clean monoclinic HfO$_{2}$(001), ordered monolayer of the phosphonic acid C2H7O3P (R-PO(OH)2 → RPO3H* + H*, R = ethyl, H* on a surface anion), 2-molecule cell, 2.53 molecules/nm² by BEEF-vdW on rev-vdW-DF2 geometries (remark: this kind of calculation missed its lab check; such changes were mostly too negative; protons moved, so the layer isn't quite the equation's product; includes a rearrangement of the surface) => vacuum level shift ΔE$_{vac}$ on coating, excluding band bending -2.11 eV
gas-phase dissociative ionization e⁻ + AlHMeCl → AlMeCl + H⁺ + 2 e⁻ by CCSD(T)//ωB97X-D3(BJ) (remark: not checked against measurements) => thermodynamic energy threshold E$_{thr}$ at 0 K 17.19 eV